When the second transition state in the aqueous cleavage of the Si-Ge bond of Si(OSiH3)(GeH3)2-GeH3 (a cluster model of SiGe under its native oxide) by HF (3 further explicit waters, etchant at 1 mol/L, associative path; at this point: Si-Ge breaks and H transfer) is calculated with ωB97M-V/SMD//B3LYP-D4, the Si-Ge Wiberg bond order (bond to the leaving group) is 0.15, the central Si atomic charge (IAO) is 1.11 e and the IAO charge q(Ge) of the leaving atom is -0.37 e.
When the Si(GeH3)(OH)2-GeH3 cluster model of SiGe at the first transition state of silicon–germanium bond scission by HF2⁻ in water (3 further explicit waters, etchant at 1 mol/L, associative path; at this point: Si-F forms) is calculated with ωB97M-V/SMD//B3LYP-D4, the Si-Ge Wiberg bond order (bond to the leaving group) is 0.92, the central Si atomic charge (IAO) is 1.14 e, the IAO charge q(Ge) of the leaving atom is 0.17 e and the Wiberg bond order of the Si–F bond being formed is 0.14.
When the second transition state in the aqueous oxidation of the Si-Ge bond of Si(GeH3)(OH)2-GeH3 (a cluster model of SiGe) by H2O2 (3 further explicit waters, etchant at 1 mol/L, multistep oxidation; at this point: Ge-O forms, Si-Ge breaks, O-O breaks and 2 H transfers) is calculated with ωB97M-V/SMD//B3LYP-D4, the Si-Ge Wiberg bond order (bond to the leaving group) is 0.67, the central Si atomic charge (IAO) is 1.32 e and the IAO charge q(Ge) of the leaving atom is 0.12 e.
We ran ωB97M-V/SMD//B3LYP-D4 on the first transition state in the aqueous cleavage of the Si-Ge bond of Si(OSiH3)2(GeH3)-GeH3 (a cluster model of SiGe under its native oxide) by HF (3 further explicit waters, etchant at 1 mol/L, associative path; at this point: Si-F forms and 2 H transfers) and found that its Si-Ge Wiberg bond order (bond to the leaving group) is 0.91, its central Si atomic charge (IAO) is 1.15 e, its IAO charge q(Ge) of the leaving atom is 0.17 e and its Wiberg bond order of the Si–F bond being formed is 0.32.
When the first intermediate in the aqueous cleavage of the Si-Ge bond of Si(GeH3)(OH)2-GeH3 (a cluster model of SiGe) by water (helped by NH3) (3 further explicit waters, etchant at 1 mol/L, associative path; at this point: adduct) is calculated with ωB97M-V/SMD//B3LYP-D4, the Si-Ge Wiberg bond order (bond to the leaving group) is 0.90, the central Si atomic charge (IAO) is 1.15 e and the IAO charge q(Ge) of the leaving atom is 0.14 e.
We ran ωB97M-V/SMD//B3LYP-D4 on TS1 for Si–Ge cleavage by HF in the SiGe cluster model SiH(GeH3)2-GeH3 in aqueous solution (3 further explicit waters, etchant at 1 mol/L, associative path; at this point: Si-F forms and 2 H transfers) and found that its Si-Ge Wiberg bond order (bond to the leaving group) is 0.78, its central Si atomic charge (IAO) is 0.45 e, its IAO charge q(Ge) of the leaving atom is 0.02 e and its Wiberg bond order of the Si–F bond being formed is 0.26.
We ran ωB97M-V/SMD//B3LYP-D4 on the second transition state in the aqueous oxidation of the Si-Ge bond of SiH(GeH3)(OH)-GeH3 (a cluster model of SiGe) by HO2⁻ (3 further explicit waters, etchant at 1 mol/L, multistep oxidation; at this point: Ge-O forms, Si-Ge breaks, O-O breaks and H transfer) and found that its Si-Ge Wiberg bond order (bond to the leaving group) is 0.59, its central Si atomic charge (IAO) is 1.02 e and its IAO charge q(Ge) of the leaving atom is 0.06 e.
When the first intermediate in the aqueous oxidation of the Si-Ge bond of SiH(GeH3)(OH)-GeH3 (a cluster model of SiGe) by H2O2 (3 further explicit waters, etchant at 1 mol/L, multistep oxidation; at this point: adduct) is calculated with ωB97M-V/SMD//B3LYP-D4, the Si-Ge Wiberg bond order (bond to the leaving group) is 0.89, the central Si atomic charge (IAO) is 0.84 e and the IAO charge q(Ge) of the leaving atom is 0.15 e.
When the second transition state in the aqueous oxidation of the Si-Ge bond of Si(GeH3)(OH)2-GeH3 (a cluster model of SiGe) by H2O2 with NH3 (3 further explicit waters, etchant at 1 mol/L, its parts already together, multistep oxidation; at this point: Ge-O forms, Si-Ge breaks, O-O breaks and H transfer) is calculated with ωB97M-V/SMD//B3LYP-D4, the Si-Ge Wiberg bond order (bond to the leaving group) is 0.64, the central Si atomic charge (IAO) is 1.28 e and the IAO charge q(Ge) of the leaving atom is 0.07 e.
When the second transition state in the aqueous oxidation of the Si-Ge bond of Si(GeH3)F2-GeH3 (a cluster model of SiGe) by H2O2 (3 further explicit waters, etchant at 1 mol/L, multistep oxidation; at this point: Ge-O forms, Si-Ge breaks, O-O breaks and 2 H transfers) is calculated with ωB97M-V/SMD//B3LYP-D4, the Si-Ge Wiberg bond order (bond to the leaving group) is 0.65, the central Si atomic charge (IAO) is 1.38 e and the IAO charge q(Ge) of the leaving atom is 0.09 e.
When the second transition state in the aqueous oxidation of the Si-Ge bond of Si(GeH3)2(OH)-GeH3 (a cluster model of SiGe) by HO2⁻ (3 further explicit waters, etchant at 1 mol/L, multistep oxidation; at this point: Ge-O forms, Si-Ge breaks, O-O breaks and H transfer) is calculated with ωB97M-V/SMD//B3LYP-D4, the Si-Ge Wiberg bond order (bond to the leaving group) is 0.58, the central Si atomic charge (IAO) is 0.93 e and the IAO charge q(Ge) of the leaving atom is 0.07 e.